Simulation summary

Calculations on CuGaW2O8 in P2 (+1.5% (100) biaxial strain, out-of-plane dimension fixed) with CHGNet 0.3.0 (machine-learned potential) yield an energy difference ΔE with respect to the unstrained lattice of 4.583 meV per atom and an average in-plane stress (σ_xx + σ_yy)/2 (tensile > 0) of 4.178 GPa.
With PET-OMat-S (machine-learned potential), we obtain for B4AlNP4 in R3m an enthalpy of formation of -0.56 eV atom⁻¹.
Calculations on ZrGe2O6 in C222 with HSE06@PBE yield a calculated minimum direct band gap of 6.091 eV.
With r2SCAN, we obtain for SnGeO4 in P2/c (-1.2% biaxial strain in the (100) plane) a static relative permittivity of 12.7.
Calculations on In2Ga3AuBi6 in P3m1 (in the In2Ga3AuSb6 lattice) with r2SCAN yield a mean density of states in a window of roughly ±0.4 eV centred on E_F of 0.249 states/eV per atom.
With LDA, we obtain for ScGe2SbS5 in P3m1 a calculated band gap of 0.60 eV.
With SevenNet-0 (machine-learned potential), we obtain for MgFeGe in P-62m an arithmetic mean of the Voigt and Reuss shear moduli of 33.96 GPa, a Hill Young's modulus E_H of 90.02 GPa, an elastic constant C11 of 123.9 GPa, an elastic constant C12 of 52.36 GPa, an elastic constant C13 of 74.95 GPa and an elastic constant C33 of 125.4 GPa.
Calculations on Pb3Cd3S2Se4 in P4mm with PET-OMat-S (machine-learned potential) yield a V/N of 26.2 A^3/atom.